DFT results

Calculations on rucklidgeite (PbBi2Te4) in R-3m, rhombohedral with rev-vdW-DF2 yield a density ρ of 7.81 g cm⁻³ and a signed distance to the hull of all other phases (positive above) of -9 meV per atom. When it is measured, the density is 7.93 g/cm³ (trigonal, X-ray density).

Calculations on AcIBr2 in P21/m with rev-vdW-DF2 yield a magnetic moment per atom of 0.0 μB/atom.

Calculations on CaBeF4 in P6222, hexagonal with GGA-PBE yield a volume of 15 A^3/atom.

With r²SCAN, we obtain for KZrS2 in P-3m1, trigonal a magnetic moment per atom of 0.0 μB/atom.

Calculations on LiAsO3 in P-31m with r2SCANh yield a theoretical Eg^dir of 5.79 eV and a density ρ of 4.40 g cm⁻³. Experimentally, LiAsO3 (C2/c) has a density of 3.66 g/cm³ (single crystal, pycnometry).

Calculations on LuZnAsO in P4/nmm, tetragonal with HSE yield a volume of 17 A^3/atom.

Calculations on Ca2Al3O6 in I-43m, cubic with r²SCAN yield a formation energy from the elements of -3.2 eV/atom.

With r²SCAN, we obtain for Mg2Rh10H3 in P-3m1 (element: H) a theoretical bandgap after full hydrogen extraction of 0.00 eV.

With HSE, we obtain for Tl6TaVS8 in P-43m, cubic a theoretical Eg of 2.9 eV.

With HSE, we obtain for Ba3ZrSe5 in P63/mcm, hexagonal a theoretical Eg of 0.0 eV.

With r²SCAN, we obtain for InUNS2 in P4/nmm, tetragonal a density ρ of 7.40 g cm⁻³, a signed distance to the hull of all other phases (positive above) of 18 meV per atom, a cohesion energy of 5.02 eV/atom and a total DOS at the Fermi energy of 0.73 per eV per atom.

Calculations on SrAgAs in P-6m2, hexagonal with r²SCAN yield a magnetic moment per atom of 0.0 μB/atom.

Calculations on Ge3O3(BO3)2 in P-6m2, hexagonal with GGA-PBE yield a theoretical Eg of 3.2 eV.

Calculations on Cs2AgAuCl6 in Fm-3m with r2SCAN+rVV10 yield a magnetic moment per atom of 0.0 μB/atom.

With r2SCAN+U, we obtain for Ni5O8 in R-3m, rhombohedral a density ρ of 5.25 g cm⁻³ and a signed distance to the hull of all other phases (positive above) of 60 meV per atom.

With r2SCAN+rVV10, we obtain for FeI3 in P-31m, trigonal a density ρ of 5.22 g cm⁻³ and a cohesion energy of 2.60 eV/atom.

With r²SCAN, we obtain for BaPaTiTaO6 in P4/mmm, tetragonal a formation energy from the elements of -3.2 eV/atom.

With r2SCAN+U, we obtain for MgNiRe2O6 in R3, rhombohedral a volume of 11 A^3/atom.

With GGA-PBE, we obtain for ScRu2B3 in Cmcm, orthorhombic a bulk modulus of 246 GPa.

With r2SCAN+U, we obtain for K3Ti2F9 in Cm, monoclinic a density ρ of 2.90 g cm⁻³ and a signed distance to the hull of all other phases (positive above) of 68 meV per atom.

With r2SCANh, we obtain for beta-MnS a theoretical Eg^dir of 3.25 eV and a density ρ of 3.32 g cm⁻³. As measured, MnS (F-43m) has a density of 3.3 g/cm³ (β).

With r²SCAN, we obtain for Na3Ca3AlP4 in P63mc, hexagonal a formation energy from the elements of -1.0 eV/atom.

With HSE, we obtain for AlAcTeO6 in P312, trigonal a magnetic moment per atom of 0.0 μB/atom.

With r²SCAN, we obtain for Hg2HfF8 in I-42m, tetragonal a magnetic moment per atom of 0.0 μB/atom.